Calculated properties

a (0001)-oriented CeHf6N9 surface (No. 148) was studied in DFT-PBEsol, where its workfunction equals 1.87 eV. a (211)-oriented Eu3GaO surface (No. 74) was studied in DFT-r2SCAN, where its workfunction equals 2.82 eV. a (110)-oriented PtIn surface (No. 221) was studied in DFT-r2SCAN, where its workfunction equals 4.61 eV. a (01-13)-oriented ditantalum nitride surface (No. 164) was studied in DFT-r2SCAN, where its workfunction equals 3.97 eV. The (10-11) surface of CoGa4 (R-3m) (no spin) was studied in DFT-r2SCAN, where its workfunction equals 4.41 eV. Within DFT-r2SCAN, a (11-22)-oriented PtMo2N3 surface (No. 187) is found to have a workfunction of 3.64 eV. a (110)-oriented TiFe4Co4 surface (No. 139) was studied in DFT-r2SCAN, where its workfunction equals 4.82 eV. a (001)-oriented Zr4MoC5 surface (No. 87) was studied in DFT-r2SCAN, where its workfunction equals 3.60 eV. a (100)-oriented HfPdGe surface (No. 216) was studied in DFT-r2SCAN, where its workfunction equals 3.78 eV. Within DFT-r2SCAN, a (112)-oriented Th3Pd2Ge4 surface (No. 12) is found to have a workfunction of 3.63 eV. a (0001)-oriented Hf8In4N5 surface (No. 166) was studied in DFT-r2SCAN, where its workfunction equals 3.95 eV. The (111) surface of BaB6 (Pm-3m) was studied in r²SCAN+rVV10, where its workfunction equals 3.90 eV. In experiments on BaB6 (Pm-3m), the work function is 3.45 eV (Richardson constant 16 A/cm2K2). Within DFT-r2SCAN, the (210) surface of VIrSi (F-43m) is found to have a workfunction of 4.47 eV. a (101)-oriented PtSi2 surface (No. 64) was studied in DFT-r2SCAN, where its workfunction equals 4.84 eV. a (001)-oriented Ta11Ru6Hg2 surface (No. 129) was studied in DFT-PBEsol, where its workfunction equals 4.47 eV. a (211)-oriented Nb3Ru surface (No. 225) was studied in r²SCAN+rVV10, where its workfunction equals 3.94 eV. a (101)-oriented LuPd surface (No. 63) was studied in r²SCAN+rVV10, where its workfunction equals 3.58 eV. The (213) surface of Rh2TaIn (I4/mmm) was studied in DFT-r2SCAN, where its workfunction equals 4.50 eV. Within DFT-r2SCAN, a (001)-oriented Pd5Pb3 surface (No. 59) is found to have a workfunction of 4.23 eV. a (210)-oriented Zr5AgIn2 surface (No. 140) was studied in DFT-r2SCAN, where its workfunction equals 3.96 eV. a (20-21)-oriented BaPd surface (No. 194) was studied in DFT-r2SCAN, where its workfunction equals 2.25 eV. a (001)-oriented Cr3Ru2HgGe surface (No. 129) was studied in DFT-r2SCAN, where its workfunction equals 4.29 eV. Within r²SCAN+rVV10, a (211)-oriented PtCuZn2 surface (No. 225) is found to have a workfunction of 4.56 eV. Within DFT-r2SCAN, the (112) surface of HfGa2Al (I-4m2) is found to have a workfunction of 3.98 eV. Within DFT-r2SCAN, a (0001)-oriented Ta3Nb4N8 surface (No. 187) is found to have a workfunction of 6.44 eV. Within DFT-r2SCAN, a (210)-oriented Zr2N surface (No. 123) is found to have a workfunction of 2.85 eV. Within DFT-r2SCAN, a (101)-oriented LiCr4N5 surface (No. 87) is found to have a workfunction of 4.15 eV. Within DFT-r2SCAN, the (001) surface of Os4ZnAl6Si (P21) is found to have a workfunction of 4.67 eV. a (111)-oriented CrB-type HfAl surface was studied in DFT-r2SCAN, where its workfunction equals 4.27 eV. Within DFT-r2SCAN, a (102)-oriented AcNi2As2 surface (No. 129) (spin-unpolarized) is found to have a workfunction of 3.65 eV. Within DFT-r2SCAN, a (112)-oriented YAu2 surface (No. 139) is found to have a workfunction of 3.25 eV. The (110) surface of Ru2TaIn (Fm-3m) was studied in DFT-r2SCAN, where its workfunction equals 4.51 eV.